Simulation summary

GaN (gallium nitride), Ir at the Ga position, spin-polarized, total moment 2 μB at charge state 0 and 3 μB at charge state -1 / DFT-r2SCAN (remark: such values missed their lab check) / emission bandwidth at 0 K for hole capture by a center of charge -1 0.35 eV
monoclinic hafnia (P21/c, #14), Mo interstitial, spin-polarized, total moment 1 μB at charge state +3 and 2 μB at charge state +2, not the lowest-energy structure but a metastable one at charge state +2 / DFT-HSE06 (remark: a lower electronic state was found; the host also self-traps holes; such values missed their lab check) / emission bandwidth at 0 K for hole capture by a center of charge +2 0.43 eV
β-Si3N4 (P63/m), Nb on Si's site, net spin 0 μB at charge +1 and 1 μB at charge 0 / DD-r2SCAN (remark: such values missed their lab check) / spectral width of the emission at T = 0 K (e⁻ capture, initial q = +1) 0.56 eV / emission bandwidth at 0 K for hole capture by a center of charge 0 0.56 eV
Si (silicon), substitutional S neighboring substitutional Sn, spin-polarized, total moment 0 μB at charge state +2 and 1 μB at charge state +1 / DFT-HSE06 (remark: such values missed their lab check) / spectral width of the emission at T = 0 K (e⁻ capture, initial q = +2) 0.06 eV / emission bandwidth at 0 K for hole capture by a center of charge +1 0.07 eV
4H-SiC (P63mc), interstitial C, net spin 1 μB at charge -1 and 0 μB at charge -2 / DD-r2SCAN (remark: such values missed their lab check) / emission bandwidth at 0 K for hole capture by a center of charge -2 0.43 eV